r²SCAN+rVV10 predicts that La2YSe3 in P-3m1, no. 164 has a La 5d orbital occupancy per atom of 2.2, a La 4f orbital occupancy per atom of 0.2, a lanthanum 4f band centre (filled states only, Fermi level at zero) of -2.19 eV, an Y 4d orbital occupancy per atom of 2.1, a Se 4p orbital occupancy per atom of 4.5 and a selenium 4p band centre (filled states only, Fermi level at zero) of -4.71 eV.
r²SCAN+rVV10 gives Tl2InSnBr5 in Cmc2_1, no. 36 a Tl 6s orbital occupancy per atom of 1.9, an occupied Tl 6s band centre relative to the VBM of -4.31 eV, a Tl 6p orbital occupancy per atom of 0.8, an In 5s orbital occupancy per atom of 1.9, an occupied In 5s band centre relative to the VBM of -2.58 eV and an In 5p orbital occupancy per atom of 0.9.
r²SCAN gives LiBi2IrO6 in P2_1/c, no. 14 an O 2p orbital occupancy per atom of 4.9 and an occupied O 2p band centre relative to the VBM of -3.68 eV.
r²SCAN+U predicts that KNp6O18 in P1, no. 1 has an O 2p orbital occupancy per atom of 4.4 and an occupied O 2p band centre relative to the VBM of -2.82 eV.
r²SCAN gives CuAuSe4 in P2/c a Cu 3d orbital occupancy per atom of 9.7, a copper 3d band centre (filled states only, Fermi level at zero) of -2.42 eV, an Au 5d orbital occupancy per atom of 9.3, a gold 5d band centre (filled states only, Fermi level at zero) of -4.98 eV, a Se 4p orbital occupancy per atom of 4.3 and a selenium 4p band centre (filled states only, Fermi level at zero) of -3.80 eV.
r²SCAN+rVV10 gives BSeF in C2/m a B 2p orbital occupancy per atom of 1.4, an occupied B 2p band centre relative to the VBM of -4.68 eV, a Se 4p orbital occupancy per atom of 4.0, an occupied Se 4p band centre relative to the VBM of -2.81 eV, a F 2p orbital occupancy per atom of 5.4 and an occupied F 2p band centre relative to the VBM of -6.27 eV.
r²SCAN+rVV10 predicts that K2Hg3Ge2Te8 in C2, no. 5 has a K 3p orbital occupancy per atom of 6.0, an occupied K 3p band centre relative to the VBM of -13.89 eV, a Hg 5d orbital occupancy per atom of 9.9, an occupied Hg 5d band centre relative to the VBM of -7.00 eV, a Ge 4s orbital occupancy per atom of 1.4 and an occupied Ge 4s band centre relative to the VBM of -9.55 eV.
r²SCAN+rVV10 gives rock salt dysprosium antimonide a Dy 5d orbital occupancy per atom of 2.0, a Sb 5s orbital occupancy per atom of 1.5, an antimony 5s band centre (filled states only, Fermi level at zero) of -9.14 eV, a Sb 5p orbital occupancy per atom of 3.9 and an antimony 5p band centre (filled states only, Fermi level at zero) of -2.28 eV.